[ωB97M-V//ωB97X-D3(BJ)] gas-phase insertion reaction of SiCl2 with SiF4 giving SiCl2FSiF3: Eckart tunneling factor at the highest transition state (100 °C) = 1, Eckart tunneling factor at the highest transition state (200 °C) = 1, Eckart tunneling factor at the highest transition state (300 °C) = 1, Eckart tunneling factor at the highest transition state (400 °C) = 1
[ωB97M-V//ωB97X-D3(BJ)] gas-phase reaction MoO2Br2 + SiH3OH → MoO2(OSiH3)Br + HBr, second reactant: a molecular model of a lone silanol, in its smallest model; surface modeled: silica: Eckart tunneling factor at the highest transition state (100 °C) = 1.5, Eckart tunneling factor at the highest transition state (200 °C) = 1.3, Eckart tunneling factor at the highest transition state (300 °C) = 1.2, Eckart tunneling factor at the highest transition state (400 °C) = 1.1
[ωB97M-V//ωB97X-D3(BJ)] homogeneous gas reaction ZnCl2 + SiH3 → ZnCl + SiH3Cl (abstraction route): Eckart tunneling factor at the highest transition state (100 °C) = 1, Eckart tunneling factor at the highest transition state (200 °C) = 1, Eckart tunneling factor at the highest transition state (300 °C) = 1, Eckart tunneling factor at the highest transition state (400 °C) = 1
[ωB97M-V//ωB97X-D3(BJ)] reaction of MoCl5 with N2H4 to form Mo(NH2NH)Cl4 and HCl in the gas phase: Eckart tunneling factor at the highest transition state (100 °C) = 1, Eckart tunneling factor at the highest transition state (200 °C) = 1, Eckart tunneling factor at the highest transition state (300 °C) = 1, Eckart tunneling factor at the highest transition state (400 °C) = 1